Computed values

[rev-vdW-DF2//r2SCAN+rVV10] α-cristobalite SiO₂(101) at a single-silanol coverage of 4.9 groups/nm², etch step (*O)TiF3 + HF(g) → *OH + TiF4(g) (HF breaking the last Ti-O back bond; once the site has reacted with 2 HF; Ti in place of the reacting Si atom; the site also has a dative bond to *OH), supercell cross-section 1.63 nm² (remark: not checked against measurements; a better way to the gas may need less): desorption energy of the gaseous product = 0.42 eV